With HSE06 hybrid DFT, we obtain for CsCl-type CsBr a calculated smallest valence-to-conduction band gap at the same k-point of 5.451 eV. In experiments on it, the band gap is 7.3 eV (CsCl type, mostly low-temperature values).
With PBE0@PBE, we obtain for CdPbO₂ [P4mm, tetragonal] (pressurized to 3 GPa) a calculated smallest valence-to-conduction band gap at the same k-point of 3.249 eV.
With RPBE, we obtain for Sc₅InN₆ [C2/m, monoclinic] a calculated smallest valence-to-conduction band gap at the same k-point of 0.987 eV.
With GW (G0W0@PBE), we obtain for Ba₂AlTaO₆ [P4/mmm, tetragonal] a calculated smallest valence-to-conduction band gap at the same k-point of 2.879 eV.
With PBE0@PBE, we obtain for SnWO₅ [Pm, monoclinic] ((001)-plane biaxial strain: +1%, cell clamped out of plane) a calculated smallest valence-to-conduction band gap at the same k-point of 3.369 eV.
Calculations on Na2YAuCl6 [Fm-3m] with HSE06 hybrid DFT yield a calculated smallest valence-to-conduction band gap at the same k-point of 3.772 eV.
With HSE06@PBE, we obtain for ordered Ge₀.₂₅Si₀.₇₅O₂ [C2, monoclinic] ((001)-plane biaxial strain: +1.6%, cell clamped out of plane) a calculated smallest valence-to-conduction band gap at the same k-point of 6.689 eV.
Calculations on HfO2 [C2/m] with r2SCAN meta-GGA yield a calculated smallest valence-to-conduction band gap at the same k-point of 5.795 eV. As measured, HfO2 (phase not stated) has a smallest direct gap of 5.9 eV.